Au4InSb [P2/c], Ni substituting for Au (site 1 of 2), 1 in 16
functional: PET-OMat-S (machine-learned potential)
substitution energy E<sub>sub</sub>: 0.2 eV